Task: estimate the PBEsol on HSE06 geometries result for the point defect C_N in sinoite (Si2N2O) (charge 0, spin 1/2, about C1 symmetry, nucleus: Si with 1 O at 1.62 Å, 2 N at 1.72 to 1.73 Å and 1 C at 1.81 Å, 1.81 Å from the atom with the most spin).
Answer: net spin on the atom (in its Voronoi cell) 0.015 electrons

Q: What does HISS give for the point defect Hg_Hf in monoclinic HfO2 (μ_tot(q = +2) = 0 μB, μ_tot(q = +1) = 1 μB) (remark: such values missed their lab check)?
A: The relaxation energy (charge +2, from the geometry of charge +1) is 1.22 eV, the Huang Rhys factor (charge +2, from the geometry of charge +1) is 36, the effective phonon energy (charge +2, along the +2/+1 configuration coordinate) is 29 meV, the relaxation energy (charge +1, from the geometry of charge +2) is 1.36 eV, the Huang Rhys factor (charge +1, from the geometry of charge +2) is 44 and the effective phonon energy (charge +1, along the +2/+1 configuration coordinate) is 27 meV.

Q: What does transition-state theory on ωB97M-V//r²SCAN+rVV10 give for the reaction O-H* + PH2(tBu) → O-PH(tBu)* + H2 (PH2(tBu) = (tert-butyl)phosphine) on a-SiO2 with a surface OH coverage of 4.1 per nm² (cell footprint 1.45 nm², gas pressure set to 10 Pa) (remark: r2SCAN+rVV10 missed its lab check on sticking probabilities; one patch of a glass that a learned potential made; the slab has a lower form; with estimated vibrations)?
A: The Arrhenius activation energy of the reaction from the adsorbed state (250 °C) is 2.96 eV, the log10 of the rate constant of the reaction from the adsorbed state in s⁻¹ (250 °C) is -17.3, the log10 of the reverse rate constant in s⁻¹ (250 °C) is -11.6 and the log10 of the reaction probability per collision (250 °C) is -27.0.

Task: estimate the HSE06 on r²SCAN geometries result for an In atom (bonded to 5 O; 2.80 Å from the defect) at interstitial H (charge -1; as a hydroxyl; nearest metals Zn at 2.6 Å, In at 2.8 Å, Ga at 2.9 Å, Ga at 2.9 Å and In at 3.1 Å) in amorphous InGaZnO4 of low density (5.53 g/cm³) (remark: such values missed their lab check, which had only other elements; a learned potential made the glass; it may ionize in a larger cell; metals trap two of the electrons, and in HSE06 such forms are almost never as stable as charge +1).
Answer: quadrupole coupling C_Q of ¹¹⁵In 229 MHz